Calculations on As on a Si site at the Si-terminated CoSi2(111)/N-terminated wurtzite AlN(000-1) coincidence interface (most stable site, solute coverage 1 atom per 1.10 nm², 9:13 coincidence cell, 13.9° rotation, AlN strained 0.7% and 0.7%) with r²SCAN (remark: an idealized interface, with no sites tried inside the AlN) yield a shortest As–Co interatomic distance involving the solute of 2.34 Å, a shortest As–Si interatomic distance involving the solute of 2.70 Å, a net atomic charge of the As solute (Bader) of -0.20 e and an arsenic solute atomic volume from Voronoi analysis of 16.1 Å^3.